{"formula": "YbPdSb", "sg": "Pnma", "xc": "r2SCAN", "palladium electric field gradient (Vzz) [×10²¹ V/m²]": 3.58, "EFG asymmetry parameter η at the Pd site": 0.10, "absolute value of eQV_zz/h at the palladium nucleus [MHz]": 57.1, "maximum palladium nuclear quadrupole resonance (NQR) frequency [MHz]": 17.1, "antimony electric field gradient (Vzz) [×10²¹ V/m²]": 8.83, "EFG asymmetry parameter η at the Sb site": 0.26}